DFT results

DFT-r2SCAN predicts that orthorhombic Ba6PdAg5 in Cmmm, orthorhombic has an incompressibility of 28 GPa.
DFT-r2SCAN gives rhombohedral BaIr2PdGa4 in R-3m, rhombohedral (remark: metallic, and in good metals electrons carry most of the heat) a Pugh's ductility index (B/G) of 2.00, a P-wave velocity VP of 3.99 km s⁻¹, a transverse sound velocity of 2.18 km s⁻¹, an average acoustic velocity of 2.43 km s⁻¹, a Debye temperature θD of 271 K and an amorphous limit of the lattice thermal conductivity of 0.65 W/(m K).
DFT-r2SCAN predicts that tetragonal Rb4AgCu3F12 in I4/mmm, tetragonal has a formation energy relative to the convex hull of 5 meV atom⁻¹, a cohesive energy of the solid of 3.72 eV per atom and a density of 4.95 g/cm3.
GW (G₀W₀@r2SCAN) gives orthorhombic LiH2PO4 (lithium dihydrogen phosphate) in Pna21, orthorhombic a computed Eg of 9.57 eV.
DFT-r2SCAN gives Ni3Pt in Pmmm a computed Eg of 0.00 eV.
DFT-r2SCAN gives tetragonal SrMgIn2Al in I-4m2, tetragonal an occupation n_5s per In atom of 1.2, an EF-referenced center of mass of the occupied In 5s partial DOS of -6.13 eV, an occupation n_5p per In atom of 2.9, an EF-referenced center of mass of the occupied In 5p partial DOS of -2.35 eV, an occupation n_3p per Al atom of 2.4 and an EF-referenced center of mass of the occupied Al 3p partial DOS of -3.01 eV.
DFT-r2SCAN predicts that tetragonal TaNb5W4 in P4/mmm, tetragonal has a plasma frequency of 7.04 eV, a √⟨v_F²⟩ of 6.18 ×10⁵ m/s, an interconnect figure of merit ρλ of 6.84 ×10⁻¹⁶ Ω m², a lowest Drude plasma frequency of 5.85 eV, a largest intraband plasma frequency of 7.56 eV and a ρλ along the most favorable axis of 5.89 ×10⁻¹⁶ Ω m².
DFT-r2SCAN predicts that SrIrPtGa2 in P4/nmm has a real part of the dielectric function at 633 nm of -6.2 and an imaginary part of the dielectric function at 633 nm of 16.
DFT-r2SCAN predicts that orthorhombic Zr3AlB4 in Pmmm, orthorhombic has a plasma frequency of 3.53 eV, a √⟨v_F²⟩ of 4.78 ×10⁵ m/s, an interconnect figure of merit ρλ of 20.0 ×10⁻¹⁶ Ω m², a lowest Drude plasma frequency of 3.01 eV, a largest intraband plasma frequency of 3.88 eV and a ρλ along the most favorable axis of 16.3 ×10⁻¹⁶ Ω m².
r2SCAN+rVV10 gives monoclinic C14S4F8 in P21/c, monoclinic an average volume of carbon atoms by Bader partitioning of 8.6 Å3, an average volume of sulfur atoms by Bader partitioning of 24.4 Å3 and an average volume of fluorine atoms by Bader partitioning of 15.3 Å3.
r2SCAN+rVV10 predicts that monoclinic C12H12CuN10O2 in P21/c, monoclinic has an occupation n_2p per N atom of 3.3, a nitrogen 2p band centre (filled states only, valence band top at zero) of -4.60 eV, an occupation n_1s per H atom of 0.6 and a hydrogen 1s band centre (filled states only, valence band top at zero) of -6.43 eV.
DFT-r2SCAN gives hexagonal BaMgAg3 in P63/mmc, hexagonal an unscreened free-carrier plasma energy ħω_p of 4.61 eV, a smallest principal value of unscreened ħω_p of 4.36 eV, a lowest plasmon frequency of 7.67 eV, a −Re(ε)/Im(ε) at a wavelength of 633 nm of 0.86, a fraction of incident sunlight absorbed by an opaque specimen of 31 % and a luminous transmittance T_lum for a 10 nm thin film of 34 %.